{"formula": "bare C54-TiSi2(001)", "case": "etch step CCl4(g) → CCl (on 2 Si and 1 Ti) + Cl (on 1 Si and 1 Ti) + 2 Cl (each on 1 Ti) (CCl4 breaking its C-Cl bond), 1.57 nm² cell", "xc": "rev-vdW-DF2//r²SCAN+rVV10", "remark": "not checked against measurements; the surface is metastable, as it has a lower form", "reaction energy from the separated reactants to the product [eV]": -7.80}
{"formula": "clean Ru(0001) surface", "case": "reaction Hf(NEtMe)4 → C12H31HfN4* + H* (by C-H scission; Hf(NEtMe)4 = tetrakis(ethylmethylamido)hafnium) at a full inhibitor layer of 3-hexyne (bound by hexyne → C6H9* + ½ H2; 3.2 per nm²), less one molecule per cell,, A = 1.57 nm² per cell", "xc": "optB88-vdW//r²SCAN+rVV10", "remark": "not checked against measurements; a product has no bond to the surface, and might desorb", "energy change of reaction from isolated reactants to adsorbed products [eV]": -0.30}
{"formula": "amorphous Si3N4 network", "case": "reaction Si-N + NH3 → Si-NH2 + H-N of one molecule with one Si-N bond, one bond selected for low TS and product energies, r = 1.65 Å, CN(attacked Si) = 4 N, CN(leaving N) = 3 Si, angles to the bond at the leaving atom 118° and 132°", "xc": "PBE0-D3(BJ) on r²SCAN+rVV10 geometries", "remark": "the same calculation in r2SCAN+rVV10 missed its lab check on reaction energies; a learned potential made the glass; the attacked bond doesn't fully break", "net reaction energy E_rxn (reference: molecule in vacuum and empty glass matrix, negative values favorable) [eV]": -0.48}
{"formula": "disordered RuO2 layer on Ru(0001), with 3.8 OH per nm² (a model of ruthenium's native oxide)", "case": "reaction O-H* + Ru(tmm)(CO)3 → O-Ru(CO)3(tmm·H)* (Ru(tmm)(CO)3 = tricarbonyl(trimethylenemethane)ruthenium) at a full inhibitor layer of aniline (bound by aniline + OH* → C6H6N* + H2O; 3.8 per nm²), less one molecule per cell,, A = 1.57 nm² per cell", "xc": "rev-vdW-DF2//r²SCAN+rVV10", "remark": "not checked against measurements; its electronic state is in doubt; one patch of a glass that a learned potential made; other bonds change too", "energy change of reaction from isolated reactants to adsorbed products [eV]": -0.11}
{"formula": "reaction of adsorbed Ta(CH3)I4 with adsorbed H to form adsorbed TaI4 and adsorbed CH4 on the Al-terminated (110) facet of Al3Ta", "xc": "r²SCAN+rVV10//rev-vdW-DF2", "remark": "this method puts whole depositions too far uphill", "ΔE_rxn (species adsorbed separately) [eV]": -1.40}
{"formula": "Cl-covered Ti(0001) (0.8 Cl atoms per nm² on the terrace)", "case": "etch step *TiCl2 + *Cl → TiCl3(g) (the Ti is an adatom, and takes Cl from the terrace), surface area of 1.19 nm² per cell", "xc": "r²SCAN+rVV10", "remark": "not checked against measurements; r2SCAN+rVV10's magnetism here may be an artefact", "ΔE_rxn with the product adsorbed in its lowest-energy form found [eV]": 0.37}
{"formula": "clean Mo(110) surface", "case": "reaction MoOF4 → MoOF3* + F* at a full inhibitor layer of butanethiol (bound by BuSH → C4H9S* + ½ H2; 5.9 per nm²), less one molecule per cell,, A = 1.54 nm² per cell", "xc": "r²SCAN+rVV10", "remark": "not checked against measurements; the inhibitors move aside, over an unknown barrier", "energy change of reaction from isolated reactants to adsorbed products [eV]": -2.94}
{"formula": "the reaction RhH(PF3)4* + H* → Rh(PF3)4* + H2* on Al/Rh-terminated RhAl(110)", "xc": "r²SCAN+rVV10//rev-vdW-DF2", "remark": "this method puts whole depositions too far uphill", "ΔE_rxn (species adsorbed separately) [eV]": -1.26}
{"formula": "Si(001)-(2×1)-H surface", "case": "reaction H* + H* → H2(g) (recombinative desorption) at facing atoms of two dimer rows (Ge-H and Ge-H), A = 2.36 nm² per surface cell", "xc": "HSE06-D3(BJ)//r²SCAN+rVV10", "remark": "not checked against measurements", "reaction energy to the separated products [eV]": 1.82}
{"formula": "2×1-reconstructed Si(100) with both atoms of each dimer terminated by one H apiece", "case": "reaction Si-H* + MoO2Cl2 → Si-MoO2Cl* + HCl (with one of its O inserted into a bond of the surface), A = 1.18 nm² per cell", "xc": "optB88-vdW//r²SCAN+rVV10", "remark": "not checked against measurements; other bonds change too", "energy change of reaction from isolated reactants to adsorbed products [eV]": 0.31}
{"formula": "reaction Sc(CH3NC(CH3)NCH2)* → Sc* + CH3NC(CH3)NCH2* on Sc/Si-terminated ScSi(010) (axes c < a < b)", "xc": "optB88-vdW//rev-vdW-DF2", "remark": "this method puts whole depositions too far uphill; the program warned about an electronic state", "ΔE_rxn (species adsorbed separately) [eV]": 1.31}
{"formula": "amorphous SiO2 with 4.1 OH per nm²", "case": "reaction [CHO2]* + Ru(EtCp)2 → EtCp* + [CHO2]Ru(EtCp) (Ru(EtCp)2 = bis(ethylcyclopentadienyl)ruthenium) at a full inhibitor layer of HCOOH (bound by HCOOH + OH* → CHO2* + H2O; 4.1 per nm²), 1.45 nm² cell", "xc": "optB88-vdW//r²SCAN+rVV10", "remark": "not checked against measurements; one patch of a glass that a learned potential made; the slab has a lower form", "energy change of reaction from isolated reactants to adsorbed products [eV]": 0.97, "reaction energy between isolated reactants and isolated products [eV]": 2.27}